Within HSE06, tetragonal TiGeO4 (I-4) (same cell size and shape as SiGeO4) is found to have an average distance from the Ti site to its 4 nearest neighbors of 1.794 Å.
Within r2SCAN, monoclinic Cu4TiPbS4Se2 (Cm) is found to have an average distance from the Ti site to its 4 nearest neighbors of 2.366 Å.
Within PBEsol, TiWO5 (C2/c) is found to have an average distance from the Ti site to its 4 nearest neighbors of 1.808 Å.